compound, space group, functional, remark, net spin moment [μ_B/atom]
PaOI3, C2/m, r2SCAN+rVV10, -, 0.00
HgTe2, P3221, r2SCAN+rVV10, -, 0.00
Ga6ZnHg2MgAs6Se4, No. 6, r2SCAN+rVV10, -, 0.00
TbYF6, P321, r2SCAN, 4f moments left out, 0.00
ZnMgBa2As2F2, No. 115, r2SCAN, -, 0.00
NiK3S2, No. 167, r2SCANh, the magnetic order is undecided, 0.17
zinc peroxide (ZnO2), No. 205, r2SCAN, -, 0.00
LaIn3(BO3)4, R-3, HSE06, -, 0.00
Hg6Zr6C5, No. 164, r2SCAN, -, 0.00
Zr3O4S2, No. 139, HSE06, -, 0.00
TaGa2Si, Cmmm, PBEsol, -, 0.00
ZnNi2Sr2, No. 164, r2SCAN+rVV10, -, 0.00
V3NiO6, No. 206, r2SCAN, -, 0.30
Li4KCsSe2S, No. 129, HSE06, -, 0.00
Na8Si7O18, R-3m, r2SCAN, -, 0.00
Zr2ScCsN4, No. 194, r2SCAN+rVV10, -, 0.00
GaCo2Sc6, No. 71, r2SCAN, the magnetic order is undecided, 0.00
Os3Sn4O14, No. 58, r2SCAN, -, 0.00
cubic sodium antimonate, No. 227, r2SCAN, -, 0.00
RhGe, P21/c, r2SCAN, -, 0.00
LaRb2Sb4O12F, No. 148, r2SCAN+rVV10, -, 0.00
Zn15PtTe16, I-42m, r2SCAN+rVV10, -, 0.00
Co2GaGe, P21, r2SCAN, -, 0.29
Ag14Pt8F, No. 156, r2SCAN, -, 0.00
Zn2Be3Cu, No. 166, r2SCAN, -, 0.00
Sc3S4, I4/mmm, r2SCAN, -, 0.00
Ga2CuLi4SbS8, No. 31, r2SCAN+rVV10, -, 0.00
Mo19N27, P31m, r2SCAN, -, 0.00
Ag3ReO4Te, P212121, r2SCAN, -, 0.00
NiCu13O8, No. 8, r2SCAN, the magnetic order is undecided, 0.13
ScBO, No. 166, r2SCAN, -, 0.00
Ta2Te2O9, No. 60, r2SCAN, -, 0.00